WC run on NiPt2Si4Ti (No. 6) (remark: doubtful: it includes the strain energy of another functional's geometry) finished: formation energy from the elements = -0.59 eV atom⁻¹
r2SCAN+SOC run on Hg2Zn2TeSSe2 (R3m), 1 + 1 superlattice (remark: doubtful: it includes the strain energy of another functional's geometry) finished: formation energy from the elements = -0.48 eV atom⁻¹
SevenNet-0 (machine-learned potential) run on FLi2 (No. 164) finished: formation energy from the elements = -1.82 eV atom⁻¹
r²SCAN run on chlorargyrite (AgCl) finished: formation energy from the elements = -0.62 eV atom⁻¹ [measured: formation enthalpy -127.07 kJ/mol (298.15 K)]
GGA-PBE run on O3W (No. 129) finished: formation energy from the elements = -2.17 eV atom⁻¹ [measured: O3W (P21/c): formation enthalpy -201.45 kcal/mol (298 K, yellow form)]
SevenNet-l3i5 (machine-learned potential) run on BaO6SnSrTi (No. 123), superlattice with 2/2 periodicity finished: formation energy from the elements = -2.64 eV atom⁻¹
GGA-PBE run on Au6MgSc (No. 187), superlattice with 1/1 periodicity finished: formation energy from the elements = -0.49 eV atom⁻¹
revPBE run on MoW3 (No. 166) (remark: doubtful: it includes the strain energy of another functional's geometry) finished: formation energy from the elements = 0.01 eV atom⁻¹
r²SCAN run on ReW3 (No. 10) finished: formation energy from the elements = 0.04 eV atom⁻¹
PET-OMAD-S (machine-learned potential) run on MgPbSe2 (No. 186) finished: formation energy from the elements = -0.72 eV atom⁻¹
r²SCAN run on Ru4Ir2CoNi (P4/mmm), 1 + 1 superlattice (remark: doubtful: it includes the strain energy of another functional's geometry) finished: formation energy from the elements = 0.13 eV atom⁻¹
GGA-PBEsol run on Cd2SeTe (No. 186) finished: formation energy from the elements = -0.45 eV atom⁻¹
GGA-PBE run on N2WZr (No. 187) finished: formation energy from the elements = -0.76 eV atom⁻¹
r²SCAN run on Co4Pd (No. 12) (remark: doubtful: it includes the strain energy of another functional's geometry) finished: formation energy from the elements = 0.05 eV atom⁻¹
GGA-PBEsol run on C2Mo2NbSi2W (No. 156), superlattice with 1/1 periodicity finished: formation energy from the elements = -0.19 eV atom⁻¹
GGA-PBEsol run on Co2NiSi2Ti (No. 14), superlattice with 2/2 periodicity finished: formation energy from the elements = -0.65 eV atom⁻¹